Within r²SCAN, the Cl–Cl complex (ClSe–ClSe) in 2H-tungsten(IV) selenide (2H polytype, at the measured lattice, charge 0, atom: Se with 3 W at 2.52 to 2.55 Å and 1 Cl at 3.24 Å, 3.2 Å from the defect) is found to have a ground-state partial charge on selenium from Bader analysis of -0.53 e and a change in Se Bader charge relative to the perfect crystal of 0.01 e.
Selenium replacing arsenic at the intrinsic stacking fault on the (111) plane in GaAs (gallium monoarsenide) (#216) (net charge +1 e) was studied in r2SCAN (VASP), where its Bader charge on Se at the site closest to the fault plane equals -0.8 e, its d_min(Se–Ga) at the site closest to the fault plane equals 2.568 Å, its off-center displacement of Se at the site closest to the fault plane equals 0.00 Å, its QTAIM charge of Se at a site remote from the fault equals -0.7 e, its shortest nearest-neighbour distance d(Se–Ga) at a site remote from the fault equals 2.566 Å and its distance of the Se atom from its ideal site in the bulk-like region far from the fault equals 0.00 Å.
Within r²SCAN, Se solute atom at an Ru lattice site, coherent TB on (10-12), in Ru (elemental ruthenium) (#194) is found to have a Se Bader charge, tighter site in the fault plane of -0.34 e, a distance from Se to its nearest atom, on the tighter site in the fault plane of 2.508 Å, a QTAIM charge of Se at a site remote from the fault of -0.34 e, a nearest-neighbor distance of Se far from the fault of 2.651 Å and a V_rel (far from the fault) of 2.6 Å^3.